DFT-HSE06 predicts that Au1 Ni2 Zn1 in Cmmm, No. 65 (remark: without LO-TO splitting) has a highest Γ-point phonon frequency of 257 1/cm.